DFT results

| Formula | Symmetry | Case | Theory | Result |
|---|---|---|---|---|
| monoclinic Ca1 Hf3 Lu2 N6 | C2/m | - | r2SCAN meta-GGA | density ρ 11.22 g/cc; energy above the convex hull of competing phases -3 meV atom⁻¹; cohesive energy per atom 6.84 eV/atom; DOS(E_F) 0.17 per eV per atom |
| orthorhombic O4 Se6 Si5 | C222_1 | - | r2SCAN meta-GGA | formation energy -1.46 eV/atom |
| Cu6PtO8 | C2/m | - | r2SCAN meta-GGA | average volume per atom 11.9 Å^3/atom |
| tetragonal Ca1 Cd2 Mg1 Te4 | I-4 | - | HSE06 hybrid DFT | calculated E_g (direct) 2.49 eV |
| tetragonal Be2 Mg1 Se4 Zn1 | I-4 | - | HSE06 hybrid DFT | calculated electronic band gap 3.60 eV |
| Ca6La5InGa18O6S36 | P1 | - | HSE06 hybrid DFT | average volume per atom 21.9 Å^3/atom |
| rhombohedral C2 Nb1 Sc1(10-14) slab | R-3m | slab: large | r2SCAN meta-GGA | H adsorption energy (r2SCAN) -0.81 eV; Cl adsorption energy (r2SCAN) -0.83 eV; hydrogen adsorption energy minus chlorine adsorption energy with the r2SCAN meta-GGA functional 0.02 eV |
| hexagonal Ga1 Na1 Si1 | P6_3/mmc | - | DFT (PBEsol) | formation energy -0.06 eV/atom |
| Mg2Cr3N5 | P63/mmc | - | r2SCAN meta-GGA | formation energy -0.83 eV/atom |
| tetragonal As2 Ga1 Li1 Zn1 | P-4m2 | - | r2SCAN+rVV10 | average volume per atom 19.2 Å^3/atom |
| orthorhombic B4 Cr5 | Immm | - | r2SCAN meta-GGA | modulus of rigidity 210 GPa; Young's modulus 480 GPa |
| triclinic Ag1 B16 Bi8 O48 Sc7 | P-1 | - | r2SCAN meta-GGA | calculated E_g^SOC 0.95 eV |
| trigonal F1 La4 N2 | P-3m1 | - | DFT (PBEsol) | density ρ 6.84 g/cc; energy above the convex hull of competing phases 23 meV atom⁻¹; DOS(E_F) 0.63 per eV per atom |
| orthorhombic KCN | Pmmn | - | HSE06 hybrid DFT | calculated E_g (direct) 7.14 eV |
| monoclinic Hf16 Li8 N21 | C2/m | - | r2SCAN meta-GGA | formation energy -1.69 eV/atom |
| Y4Rh3Pt9 | R-3 | interstitial B | r2SCAN meta-GGA | binding energy of a single interstitial B atom -0.41 eV; partial atomic volume of a single added B atom 13.6 Å³; total magnetic moment of the cell with one extra B atom relative to the pristine cell 0.00 μ_B |